According to r²SCAN+rVV10, C₁₃H₁₅NO₄S (#4) has a distance to the next valence band of 0.00 eV.
At the r²SCAN+rVV10 level, Na₂CdSnCl₆ (#146) shows a distance to the next valence band of 1.50 eV.
According to r2SCAN meta-GGA, ErPtSb (F-43m) has a distance to the next valence band of 0.00 eV.
According to r²SCAN+rVV10, BaAu₂SnS₄ (#23) has a distance to the next valence band of 1.30 eV.
At the r²SCAN+rVV10 level, C14H10N2 (P21/c) shows a distance to the next valence band of 0.00 eV.
At the r2SCAN meta-GGA level, ZnSnWO₆ (#163) shows a distance to the next valence band of 0.00 eV.
According to r2SCAN meta-GGA, K₂UW₂O₁₀ (#62) has a distance to the next valence band of 0.00 eV.
At the r2SCAN meta-GGA level, La₂ZnSnO₆ (#148) shows a distance to the next valence band of 0.00 eV.